First-principles data

We ran r²SCAN ΔSCF on r²SCAN+rVV10 geometries on a surface Ti atom (bonded to 5 O, and to O of the adsorbate; 1.6 Å below the adsorbate-free surface's top heavy atom) beside intact adsorbed MeCHO on hydroxylated anatase TiO2(001), with 4.7 terminal OH per nm² (coverage 0.78 per nm²) (remark: the real surface's full reconstruction is left out; at best metastable, as a reacted form is lower; less sure for a transition metal in a compound) and found that its E_B(Ti 2p3/2) − E_B(substrate Ti 2p3/2) is -0.05 eV, its initial-state contribution to the Ti 2p3/2 core-level shift relative to the substrate peak is -0.20 eV and its Ti 2p3/2 core-level shift from the substrate line (final-state part only) is 0.15 eV.
We ran r²SCAN ΔSCF on r²SCAN+rVV10 geometries on a surface Ti atom (bonded to 3 N, and to O of the adsorbate; 0.7 Å above the adsorbate-free surface's top heavy atom) beside adsorbed atomic O on TiN(111) with a complete NH monolayer at the would-be N positions (surface coverage 1.08 nm⁻²) (remark: its lab check passed, but had no case like this; an idealized termination; a bond of the surface opens) and found that its E_B(Ti 2p3/2) − E_B(substrate Ti 2p3/2) is 0.47 eV, its initial-state contribution to the Ti 2p3/2 core-level shift relative to the substrate peak is -1.22 eV and its Ti 2p3/2 core-level shift from the substrate line (final-state part only) is 1.69 eV.
We ran PBEsol ΔSCF on r²SCAN+rVV10 geometries on a surface Ti atom (bonded to H and 8 Si; 0.1 Å below the adsorbate-free surface's top heavy atom) beside intact adsorbed W(NtBu)2(NMe2)2 on clean C54-TiSi2(001) slab (surface coverage 0.64 nm⁻²) (remark: its lab check passed, but had no case like this; the thin slab distorts; the surface is metastable, as it has a lower form; partly dissociated, with a bond stretched by over 18%; a bond of the surface opens) and found that its E_B(Ti 2p3/2) − E_B(substrate Ti 2p3/2) is 0.22 eV.